- monoclinic AgNi$_3$Sn$_3$ (Cm, monoclinic): PET-OMat-S (machine-learned potential) incompressibility 99 GPa
- cubic Pd$_3$Sb (Pm$\bar{3}$m, cubic): PET-OMat-S (machine-learned potential) incompressibility 142 GPa
- tetragonal ordered Mg$_{0.5}$Cd$_{0.5}$Se (P$\bar{4}$m2, tetragonal): PBEsol+D3(BJ) incompressibility 53 GPa
- tetragonal K$_2$Se$_4$SnZn (I$\bar{4}$2m, tetragonal): r²SCAN incompressibility 25 GPa
- rhombohedral ordered ZnSe$_{0.125}$Te$_{0.875}$ (R3m, rhombohedral): MACE-MPA-0 (machine-learned potential) incompressibility 47 GPa
- orthorhombic In$_2$Rh (Fmmm, orthorhombic): r²SCAN incompressibility 106 GPa
- orthorhombic GaGeSc (Cmcm, orthorhombic): PET-OMat-S (machine-learned potential) incompressibility 75 GPa
- monoclinic Mg$_3$Te$_7$Zn$_4$ (Cm, monoclinic), on the lattice of Cd3Zn4Te7: SevenNet-l3i5 (machine-learned potential) incompressibility 36 GPa
- monoclinic CaO$_6$Pt$_2$Sr (C2/m, monoclinic): SevenNet-0 (machine-learned potential) incompressibility 139 GPa
- rhombohedral La$_2$MgS$_6$Si (R$\bar{3}$, rhombohedral): GAM incompressibility 56 GPa
- cubic Ni$_7$V (Fm$\bar{3}$m, cubic): PET-OMat-S (machine-learned potential) incompressibility 202 GPa
- tetragonal Ru$_2$WZn (P4/mmm, tetragonal): WC incompressibility 257 GPa
- orthorhombic CsNiS$_2$ (Immm, orthorhombic): PET-OMat-S (machine-learned potential) incompressibility 16 GPa
- rhombohedral AlC$_2$Nb$_4$ (R$\bar{3}$m, rhombohedral): PET-MAD-S 1.6 (machine-learned potential) incompressibility 185 GPa
- ZnRh7 (Fm-3m): r²SCAN incompressibility 259 GPa
- hexagonal H$_3$KPt (P6$_3$/mmc, hexagonal), on the lattice of KPdH3: PET-OMat-S (machine-learned potential) incompressibility 31 GPa
- Ru3Rh4Co (Amm2): SevenNet-l3i5 (machine-learned potential) incompressibility 258 GPa
- tetragonal Al$_2$Ta$_2$Ti (P4/mbm, tetragonal), on the lattice of TiMo2Al2: r²SCAN incompressibility 221 GPa
- orthorhombic Fe$_3$Pd (Immm, orthorhombic): MACE-MPA-0 (machine-learned potential) incompressibility 166 GPa
- orthorhombic CoNiZr (Cmcm, orthorhombic): HISS incompressibility 186 GPa
- tetragonal Au$_2$Cu$_2$HfIn$_2$Ti (I$\bar{4}$, tetragonal): MACE-MPA-0 (machine-learned potential) incompressibility 93 GPa
- orthorhombic Ga$_2$O$_6$Rh (Pnnm, orthorhombic): PET-OMat-S (machine-learned potential) incompressibility 116 GPa
- rhombohedral CuO$_6$PtSb$_2$ (R3, rhombohedral): MACE-MPA-0 (machine-learned potential) incompressibility 38 GPa
- tetragonal AsV (I4$_1$md, tetragonal): PET-OMAD-S (machine-learned potential) incompressibility 154 GPa